Calculated properties

## GdLuO3(001) surface (space group Pnma), 11.2 Å thick film
PBEsol results
E_vac − E_VBM: 5.01 eV

## CaYSe2F (space group P4/nmm), (100) surface, 7.9 Å film
PBEsol results
E_vac − E_VBM: 4.89 eV